DFT results

Q: What does HSE06 hybrid DFT give for germanium on the silicon site adjacent to a potassium interstitial in α-quartz SiO₂ (P3₂21, No. 154) (charge 0, spin 1/2, about C1 symmetry, nucleus: Si with 4 O at 1.60 to 1.65 Å, 3.3 Å from the atom with the most spin) (remark: this charge is never the stable one; the isotropic part lacks core polarization)?
A: The isotropic ²⁹Si hyperfine parameter A_iso is -5.11 MHz and the anisotropic HF interaction constant b for ²⁹Si (defined by A∥ = a + 2b) is -0.68 MHz.

Q: What does r2SCAN ΔSCF on r2SCAN+rVV10 geometries give for a C atom (in C4H10Al; bonded to 2 H, C and Al, and to Hf of the surface) of reacted AlEt3 (split into C4H10Al (on Hf and O) and C2H5 (on Hf)) on bare monoclinic-phase HfO₂ (001) substrate (θ = 0.95 nm⁻²) (remark: its lab check passed, but had no case like this; the surface is metastable, as it has a lower form; other products may be lower)?
A: The C 1s core-level binding energy (CLBE, from the surface's pre-adsorption vacuum level, aligned to one measured peak) is 288.85 eV.

Q: What does HSE06 hybrid DFT give for Cl on O's site next to Zn on Ga's site in beta-Ga2O3 (C2/m) (charge +1, spin 1/2, on the Ga site with 4 O at a mean 1.84 Å and the O site with 3 Ga at a mean 1.91 Å, about C1 symmetry, nucleus: Ga with 4 O at 1.81 to 1.89 Å, 3.26 Å from the atom with the most spin) (remark: the sign means little, as η is near 1)?
A: The ⁶⁹Ga quadrupole coupling constant is -25.9 MHz and the quadrupolar asymmetry parameter ηQ is 0.93.

Q: What does r2SCAN ΔSCF on r2SCAN+rVV10 geometries give for an O atom (bonded to H and O, and to Si of the surface) of intact adsorbed H2O2 on clean p(2×2)-reconstructed Si₀.₅Ge₀.₅(100) surface with asymmetric dimers (θ = 0.82 nm⁻²) (remark: not checked against measurements; one random arrangement of the alloy; at best metastable, as a reacted form is lower; less sure, as electrons probably drifted into a level that the hole pulls down)?
A: The O 1s XPS chemical shift vs. O bonded to both H and O in the free H₂O₂ molecule is -1.56 eV and the O 1s final-state shift referenced to the O bonded to O and H in H₂O₂(g) is -4.45 eV.

Task: estimate the HSE06 on r2SCAN geometries result for an O atom (bonded to 4 In; 3.60 Å from the defect) at an O vacancy (charge 0; the missing O was bonded to 2 In and 1 Ga; nearest metals Ga at 1.5 Å, In at 1.9 Å, In at 2.4 Å, In at 3.2 Å and Ga at 3.3 Å) in indium gallium oxide (amorphous, 2 In per 1 Ga) (remark: such values missed their lab check; a learned potential made the glass).
Answer: ¹⁷O quadrupolar coupling constant C_Q 2.92 MHz

Q: What does RPBE on r2SCAN+rVV10 geometries give for 1T-HfS₂ monolayer, free-standing, with adjacent upper-face and lower-face S vacancies at minimum separation and one Cs atom (remark: the same calculation in r2SCAN+rVV10 missed its lab check)?
A: The −ΔE_ads at the most stable site, relative to the free atom is 2.28 eV, the transition-state energy relative to the isolated atom, for passage through the sheet is 1.67 eV, the most favourable site energy, adatom on the perfect sheet taken as zero is 0.19 eV and the energy difference between the penetration transition state and an adatom on the pristine sheet, positive if the transition state is higher is 4.14 eV.

Q: What does HSE06 hybrid DFT give for aluminum at a substitutional site adjacent to a lattice vacancy in cubic diamond (C) (charge 0, spin 1/2, about Cs symmetry, nucleus: C with 4 C at 1.53 to 1.54 Å, 5.17 Å from the atom with the most spin, mean of 2 alike)?
A: The A_iso(¹³C) is 11.8 MHz, the dipolar ¹³C hyperfine coupling constant T (A∥ = a_iso + 2T) is 2.92 MHz, the net spin within the atom's Voronoi cell is 0.020 electrons, the net s-electron spin within the atom's projector augmented-wave sphere is 0.002 electrons and the net p-electron spin within the atom's projector augmented-wave sphere is 0.014 electrons.

Q: What does B3LYP-D4/C-PCM with no outer waters give for the [AsO(C₂O₄)(OH)]²⁻ dianion in the aqueous phase (distorted seesaw, singlet, ligand bound by 2 carboxyl O; ligand, in any protonation state: oxalate)?
A: The highest harmonic vibrational frequency is 3736 cm⁻¹.

Task: estimate the harmonic transition-state theory on r2SCAN+rVV10//rev-vdW-DF2 result for the surface reaction CH₃OH* → CH₂OH* + H* over Rh(111) in the presence of 1.3 adsorbed acac groups per nm² (1.57 nm² cell, acac: acetylacetonate) (remark: the same calculation in rev-vdW-DF2 missed its lab check on clean surfaces' barriers; any barrier to entering the layer is left out; the slab's lower magnetic state isn't used).
Answer: decadic logarithm of the reactive sticking coefficient at 300 °C in the absence of blocking by the layer -0.4

Task: estimate the LC-ωPBE-D3(BJ)/SMD//B3LYP-D4 result for the aqueous-phase scission of the Si-O linkage by H₃PO₄ with H₃O⁺ in the Si(CH₃)(OH)₂-OSi(OH)₃ cluster representing a low-κ organosilicate dielectric (3 extra explicit H2O, [preassociated etchant] = 1 M, associative mechanism) (remark: this method missed its lab check).
Answer: ΔG(separated reactants → reactant complex) at 25 °C 12.9 kJ mol⁻¹, ΔG at 25 °C from the separated reactants to the first transition state (Si–O bond formation with hydrogen transfer) 59.3 kJ mol⁻¹, ΔG for forming the first intermediate, an adduct, from the separate reactants at 25 °C 47.0 kJ mol⁻¹, ΔG(separated reactants → TS2) at 25 °C (H transfer) 69.6 kJ mol⁻¹, relative free energy at 25 °C of the adduct formed as the second intermediate, with the sum of the isolated reactants set to zero 70.3 kJ mol⁻¹ and G(TS3, Si-O breaking) − ΣG(isolated reactants) at 25 °C 79.0 kJ mol⁻¹

Task: estimate the r2SCAN+rVV10 result for CH₄ on the fully Si–F terminated Si(111) surface (molecular adsorbate, areal density 0.87 nm⁻²) (remark: not checked against measurements; an idealized termination).
Answer: adsorption energy, defined as E(adsorbate/surface) − E(surface) − E(free adsorbate) -0.09 eV

Task: estimate the HSE06 hybrid DFT result for cobalt on the gallium site in GaN (charge +1, spin 5/2, about C3v symmetry, nucleus: Ga with 4 N at 1.93 to 1.99 Å, 3.19 Å from the atom with the most spin, mean of 3 alike) (remark: the isotropic part lacks core polarization).
Answer: principal value of A(⁶⁹Ga) closest to zero -2.44 MHz, intermediate-magnitude principal value of the ⁶⁹Ga hyperfine tensor -7.09 MHz and ⁶⁹Ga A-tensor eigenvalue of largest magnitude -7.71 MHz

Q: What does RPBE//rev-vdW-DF2 give for the reaction CH2CHCH2* → CH2CHCH* + H* on Co/Si-terminated CoSi2(110)?
A: The activation barrier relative to the adsorbed reactant is 0.73 eV.

Q: What does rev-vdW-DF2 give for the reaction CH₂CHCH₂O* + O* → CH₂CHCHO* + OH* on the Ni(111) surface?
A: The d(C–H) at the transition state for the bond being cleaved is 1.37 Å, the H-O bond length in the transition state (forming bond) is 1.28 Å, the rigid-slab imaginary frequency at the first-order saddle point, given as a positive number is 1537 cm⁻¹, the q_Bader(ads) at the TS is -1.30 e and the zero-point energy contribution to the forward activation barrier is -0.20 eV.

Task: estimate the HISS result for a Si vacancy with added H near the interface of HfO2/SiO2 on Si0.75Ge0.25(001) strained to Si (3.1 Å into Si₀.₇₅Ge₀.₂₅ from interface 1 (top (001) face of Si₀.₇₅Ge₀.₂₅, in contact with SiO₂)) (remark: one site in one model; not checked against measurements).
Answer: detachment energy of hydrogen as a free atom, with the charge state staying at +1 3.45 eV, detachment energy of hydrogen as a free atom, with the charge state staying at 0 3.57 eV and H binding energy Eb (free-atom reference, EF at the Si₀.₇₅Ge₀.₂₅ VBM, positive = bound) 3.46 eV

Task: estimate the rev-vdW-DF2 result for the NiCl₂ adsorbate on the NiAl(110) slab with mixed Al–Ni termination and a pre-existing H adlayer of 12.8 atoms/nm² (0.94 nm² surface supercell) (remark: the layer rearranges into a higher form than its reference, and a lower one may exist).
Answer: shortest Ni–Al bond length between adsorbate and surface 2.37 Å, shortest Ni_ads–Ni_surf distance 2.48 Å, shortest Cl–Al bond length between adsorbate and surface 2.35 Å and longest intra-adsorbate Ni-Cl bond length 2.31 Å